First-principles data

1. Au1 Rh2 Zr1 (#123): PET-OMat-S (machine-learned potential) (remark: without LO-TO splitting) ω_max(Γ) 191 1/cm